DFT results

crystal & space group & functional & result \\
\hline
BaRh$_{5}$As$_{2}$ & Immm & r2SCAN & shortest Rh–As distance 2.35 Å; shortest Ba–As distance 3.30 Å \\
TaRh$_{3}$Al$_{2}$ & P4/mmm & r2SCAN & shortest Rh–Al distance 2.55 Å; shortest Ta–Rh distance 2.80 Å \\
Co$_{3}$(AsO$_{4}$)$_{2}$ & P2$_{1}$/c & r2SCAN+U & shortest As–O distance 1.68 Å; shortest Co–O distance 2.00 Å \\
AgCoSe2 & C2/m & r2SCAN & shortest Co–Se distance 2.37 Å; shortest Ag–Se distance 2.51 Å \\
Cu6GeTaS8 & P63mc & r2SCAN & shortest Cu–S distance 2.26 Å; shortest Ge–S distance 2.26 Å; shortest Ta–S distance 2.30 Å \\
Fr2NaRhF6 & Fm-3m & r2SCAN & shortest Rh–F distance 2.01 Å; shortest Na–F distance 2.43 Å; shortest Fr–F distance 3.14 Å \\
CuMgSe$_{2}$ & P3m1 & r2SCAN & shortest Cu–Se distance 2.41 Å; shortest Mg–Se distance 2.51 Å \\
K2SiH2F4 & C2/m & r2SCAN & shortest Si–H distance 1.51 Å; shortest Si–F distance 1.75 Å; shortest K–F distance 2.73 Å \\
Fe5NiIr4 & P4/mmm & r2SCAN & shortest Fe–Ni distance 2.48 Å; shortest Fe–Ir distance 2.57 Å \\
LaOs$_{2}$Al$_{2}$B & P4/mmm & r2SCAN & shortest Os–B distance 2.12 Å; shortest Os–Al distance 2.56 Å; shortest La–B distance 2.83 Å \\
CrAl & Fd-3m & r2SCAN & shortest Cr–Al distance 2.61 Å; smallest chromium–chromium separation d$_{min}$ 2.61 Å \\
CrPoCl & Pmmn & r2SCAN+rVV10 & shortest Cr–Cl distance 2.37 Å; shortest Cr–Po distance 2.84 Å \\
Cs3Pu2ZrS6 & C2/m & r2SCAN+rVV10 & shortest Zr–S distance 2.63 Å; shortest Pu–S distance 2.82 Å; shortest Cs–S distance 3.41 Å \\
Zr$_{5}$InGa$_{2}$ & I4/mcm & r2SCAN & smallest gallium–gallium separation d$_{min}$ 2.71 Å; shortest Zr–Ga distance 2.82 Å; shortest Zr–In distance 3.03 Å \\
WCoNi$_{2}$ & Cmcm & r2SCAN & smallest nickel–nickel separation d$_{min}$ 2.48 Å; shortest W–Co distance 2.50 Å \\
K$_{4}$NpPu$_{3}$S$_{8}$ & R$\bar{3}$m & r2SCAN+rVV10 & shortest Pu–S distance 2.81 Å; shortest Np–S distance 2.82 Å; shortest K–S distance 3.19 Å \\
CuNiSe2 & P-1 & r2SCAN & shortest Cu–Se distance 2.35 Å; shortest Ni–Se distance 2.36 Å \\
W$_{4}$Cr$_{3}$ & P6/mmm & r2SCAN & smallest chromium–chromium separation d$_{min}$ 2.39 Å; smallest tungsten–tungsten separation d$_{min}$ 2.46 Å \\
CsKLiCl$_{3}$ & Cmcm & r2SCAN+rVV10 & shortest Li–Cl distance 2.32 Å; shortest K–Cl distance 3.00 Å; shortest Cs–Cl distance 3.47 Å \\
Rh3InGa2 & P4/mmm & r2SCAN & shortest Rh–Ga distance 2.56 Å; shortest Rh–In distance 2.83 Å \\
Zn$_{3}$ScAlO$_{6}$ & R3m & r2SCAN & shortest Al–O distance 1.86 Å; shortest Zn–O distance 1.95 Å; shortest Sc–O distance 2.12 Å \\
RbTaSi$_{3}$O$_{9}$ & P$\bar{6}$c2 & r2SCAN & shortest Si–O distance 1.61 Å; shortest Ta–O distance 1.97 Å; shortest Rb–O distance 2.96 Å \\
Hf$_{3}$Zr$_{3}$NbN$_{8}$ & R$\bar{3}$m & r2SCAN & shortest Nb–N distance 2.16 Å; shortest Hf–N distance 2.23 Å; shortest Zr–N distance 2.28 Å \\
Y$_{3}$Sc$_{2}$Rh$_{3}$ & Cmcm & r2SCAN & shortest Sc–Rh distance 2.61 Å; shortest Y–Rh distance 2.92 Å \\